Crystal; Space group; System; Method; Remark; Mean electron effective mass [electron masses]
CaH2GeO4; I-42d; -; r²SCAN; -; 0.44
In3Al4P3As4; R3m; at 4.5 GPa; PBEsol; -; 0.35
AlGa₂Sc₂N₅; R3̄m, no. 166; -; PBEsol; -; 0.39
Be₃CdS₂Se₂; P3m1, no. 156; -; PBEsol; doubtful; 0.31
Sr₂Cl₂BrI; R3m, no. 160; ε_biax = +3.6% in the (0001) plane, all other strains zero; PBE; -; 0.37
WHfO₅; Pmn2₁, no. 31; -; PBEsol; -; 0.74
ordered ZnS₀.₅Se₀.₅; P3m1, no. 156; ε_biax = +2% in the (0001) plane; PBEsol; -; 0.13
ZnSnS₂; P6̄m2, no. 187; at 1 GPa; LDA; doubtful: the gap is so narrow that the bands may be inverted; 0.48